* GaInS3 [R3c, #161]: GGA-PBEsol frequency of the lowest Γ-point optical mode (negative values denote imaginary frequencies) 67.55 1/cm
* Al4CuTi [Amm2, #38]: SevenNet-l3i5 (machine-learned potential) frequency of the lowest Γ-point optical mode (negative values denote imaginary frequencies) 78.00 1/cm
* SrLi4N2 [I4_1/amd, #141]: MACE-MPA-0+D3(BJ) (machine-learned potential) frequency of the lowest Γ-point optical mode (negative values denote imaginary frequencies) 67.13 1/cm
* ordered Ga0.2Al0.8P [I-4m2, #119]: GGA-PBE frequency of the lowest Γ-point optical mode (negative values denote imaginary frequencies) 87.22 1/cm, one-third of the trace of the high-frequency dielectric tensor 8.609, long-wavelength refractive index n∞ averaged over polarisation directions 2.934